Computed values

Ba2TiSnO6 [Amm2] / r2SCAN meta-GGA / bulk modulus 137 GPa
Be$_{15}$Pt$_{8}$Ta$_{6}$ [Fm$\bar{3}$m] / r2SCAN meta-GGA / bulk modulus 219 GPa
YB2C4 [Ibam] / DFT (PBEsol) / bulk modulus 174 GPa
HfO$_{2}$ [P4$_{2}$/nmc] / r2SCAN meta-GGA / bulk modulus 201 GPa; vs experiment: HfO2 (PbCl2 type, Pnma): bulk modulus 340 GPa
Ta$_{5}$Hf$_{3}$C$_{4}$ [Pmc2$_{1}$] / r2SCAN meta-GGA / bulk modulus 227 GPa
HfY$_{4}$C$_{9}$ [I4/mmm] / r2SCAN meta-GGA / bulk modulus 136 GPa
pure-silica chabazite (SiO$_{2}$) / r2SCAN meta-GGA / bulk modulus 68 GPa; vs experiment: SiO2 (amorphous, fused silica): bulk modulus 36.9 GPa (Corning 7940)
PrNi4Ga [Cmmm] / r2SCAN meta-GGA / bulk modulus 145 GPa